Simulation summary

r²SCAN+rVV10 run on CaCd2Br6 (C2/m) finished: average net Bader charge per Ca atom = 1.55 e, average net Bader charge per Cd atom = 1.08 e, average net Bader charge per Br atom = -0.62 e
DFT-r2SCAN run on Ni2HfSi (P63/mmc) finished: reflectance at 450 nm = 41 %, reflectance at 550 nm = 42 %, reflectance at 633 nm = 40 %, reflectance at 650 nm = 42 %
DFT-r2SCAN run on CaCu8Sn3 (P3m1) finished: bare Drude plasma energy = 4.42 eV, lowest unscreened intraband plasma energy over electric-field directions = 4.18 eV, lowest bulk plasmon energy = 13.75 eV, plasmonic figure of merit −ε′/ε″ at 633 nm = 0.72, solar energy absorption of an opaque layer = 28 %, light transmittance τv of a 10 nm layer = 19 %
r²SCAN+rVV10 run on Ra2TeF2 (I4/mmm) finished: cell volume per atom = 28.6 A^3/atom
r²SCAN+U run on Cs2KMnF6 (I4/mmm) finished: pressure derivative of the band gap = -18.4 meV/GPa, calculated volumetric deformation potential of the energy gap = 0.72 eV, calculated dE_g^dir/d ln V = 0.57 eV, normalized volume derivative of the magnetic moment, (V/M)(dM/dV) = 0.04, hydrostatic bulk modulus = 39.1 GPa
DFT-r2SCAN run on V2MnRu (Fm-3m) finished: ratio of absorption cross-section to particle volume for a small sphere suspended in water at wavelengths of 400 to 700 nm = 11 μm²/μm³, ratio of absorption cross-section to particle volume for a small sphere suspended in water at wavelengths of 700 to 1350 nm = 4.3 μm²/μm³
DFT-r2SCAN run on Ba2Al3Ge (Pmm2) finished: ρλ figure of merit along the worst transport axis = 38.6 ×10⁻¹⁶ Ω m²
DFT-r2SCAN run on Pd4Pt2Au3 (C2/m) finished: real part of the dielectric function at 633 nm = -14, imaginary permittivity ε″ at 633 nm = 19
DFT-r2SCAN run on Ca2Rh3AlSi4 (P-4m2) finished: colour parameter L* = 78, a* coordinate in CIELAB color space = 7, CIE b* = 13, chroma C* = 15
DFT-r2SCAN run on LiNb2O5 (Cmcm) finished: 44 component of the elastic stiffness tensor in Voigt notation = 41.5 GPa, 55 component of the elastic stiffness tensor in Voigt notation = 43.6 GPa, 66 component of the elastic stiffness tensor in Voigt notation = 39.1 GPa
DFT-r2SCAN run on Sc4BiP3 (P63/mmc) finished: Sc 3d PDOS at EF (states/eV/Sc atom) = 0.35, Bi 6s PDOS at EF (states/eV/Bi atom) = 0.005, Bi 6p PDOS at EF (states/eV/Bi atom) = 0.56, P 3p PDOS at EF (states/eV/P atom) = 0.042
DFT-r2SCAN run on PdAlO2 (P63/mmc) finished: incompressibility = 207 GPa
r²SCAN+U run on Tl2HgPu3O12 (P-1) finished: magnetic moment per atom = 0.11 Bohr magnetons per atom
r²SCAN+U run on V3O5F (Amm2) finished: average net Bader charge per V atom = 2.16 e, average net Bader charge per O atom = -1.14 e, average net Bader charge per F atom = -0.78 e
DFT-r2SCAN run on LuNi4As2 (P42/mnm) finished: E_form = -0.62 eV per atom
DFT-r2SCAN run on Dy3NiGaSe7 (P63) finished: density-of-states mass of conduction electrons = 5.1 m₀, effective density of states in the conduction band at 300 K = 2.9e+20 cm⁻³, gap to the next-higher conduction band in the same spin channel = 0.00 eV, mh* = 2.3 m₀, density-of-states mass md* for holes = 2.7 m₀, valence band effective density of states Nv at 300 K = 1.1e+20 cm⁻³
r²SCAN+rVV10 run on TlCdAsCl6 (P312) finished: cell volume per atom = 29.0 A^3/atom
DFT-r2SCAN run on Zr7O8N4 (P-1) finished: 45 component of the elastic stiffness tensor in Voigt notation = -17.5 GPa, 46 component of the elastic stiffness tensor in Voigt notation = 2.9 GPa, 56 component of the elastic stiffness tensor in Voigt notation = 1.8 GPa
DFT-r2SCAN run on Nb4AuC2As (P-6m2) finished: ratio of absorption cross-section to particle volume for a small sphere suspended in water at wavelengths of 400 to 700 nm = 13 μm²/μm³, ratio of absorption cross-section to particle volume for a small sphere suspended in water at wavelengths of 700 to 1350 nm = 3.9 μm²/μm³
r²SCAN+rVV10 run on AgSn2TeS3 (R-3m) finished: average electron effective mass = 0.58 m₀
DFT-r2SCAN run on ZrTa2B6 (P6/mmm) finished: reflectance at 450 nm = 48 %, reflectance at 550 nm = 62 %, reflectance at 633 nm = 67 %, reflectance at 650 nm = 68 %
DFT-r2SCAN run on BaY(BO3)2 (R-3) finished: 11 component of the elastic stiffness tensor in Voigt notation = 154 GPa, 12 component of the elastic stiffness tensor in Voigt notation = 64.6 GPa, 13 component of the elastic stiffness tensor in Voigt notation = 58.7 GPa, 33 component of the elastic stiffness tensor in Voigt notation = 76.0 GPa, 44 component of the elastic stiffness tensor in Voigt notation = 23.2 GPa, 14 component of the elastic stiffness tensor in Voigt notation = 12.3 GPa
r²SCAN+rVV10 run on SrCa2P2 (P-3m1) finished: B/G = 1.75, compressional wave velocity = 5.42 km s⁻¹, vt = 3.08 km s⁻¹, vm = 3.43 km s⁻¹, Debye temperature (ΘD) = 335 K, theoretical minimum κL = 0.69 W/(m·K)
r²SCAN+rVV10 run on CsGdHgTe3 (Cmcm) finished: principal component of the electric field gradient at the cesium site = 3.01 ×10²¹ V/m², (Vxx − Vyy)/Vzz at the Cs site = 0.17, abs(CQ) for Cs = 0.250 MHz, highest nuclear quadrupole resonance frequency of cesium = 0.053 MHz, principal component of the electric field gradient at the gadolinium site = 7.01 ×10²¹ V/m², (Vxx − Vyy)/Vzz at the Gd site = 0.28
DFT-r2SCAN run on BaRuGaP (P4/nmm) finished: first-neighbor distance r(Ru–P) = 2.32 angstrom, dNN(Ga–Ga) = 2.83 angstrom, first-neighbor distance r(Ba–P) = 3.34 angstrom
r²SCAN+U run on BaFePuO6 (P-31c) finished: valence band effective density of states Nv at 300 K = 2.2e+20 cm⁻³, splitting between the top valence band and the next same-spin band = 0.00 eV, energy separation between the spin-up and spin-down valence-band maxima = 0.32 eV
DFT-HSE06 run on Cs3RbZn2Sn2 (Pm) finished: calculated E_gap = 0.93 eV
DFT-r2SCAN run on Cu3Au8Al2 (Cmmm) finished: N(EF) including spin-orbit coupling = 0.32 per eV per atom
DFT-r2SCAN run on V12InAl3 (Pmmm) finished: cell volume per atom = 14.6 A^3/atom
r²SCAN+rVV10 run on Ta4S9Cl8 (I4mm) finished: atomisation energy per atom including spin-orbit effects = 4.47 eV per atom
r²SCAN+rVV10 run on C14H12Ag2N2O4 (C2/c) finished: mean Bader atomic volume of silver = 19.4 Å^3, mean Bader atomic volume of carbon = 8.7 Å^3, mean Bader atomic volume of oxygen = 15.0 Å^3, mean Bader atomic volume of nitrogen = 12.7 Å^3, mean Bader atomic volume of hydrogen = 6.2 Å^3
DFT-r2SCAN run on MgHf2Rh2 (P4/mbm) finished: interband part of Im ε(ω) at a photon energy of 0.5 eV = 78, interband part of Im ε(ω) at a photon energy of 0.75 eV = 41, interband part of Im ε(ω) at a photon energy of 1 eV = 27, interband part of Im ε(ω) at a photon energy of 1.25 eV = 21, interband part of Im ε(ω) at a photon energy of 1.5 eV = 15, interband part of Im ε(ω) at a photon energy of 2 eV = 13